ωB97M-V//ωB97X-D3(BJ) gives the Cl⁻ + TaHCl2⁺ ion-pair channel of gas-phase TaHCl3 under electron impact (remark: not checked against measurements) a thermodynamic threshold (T = 0 K) of 8.84 eV.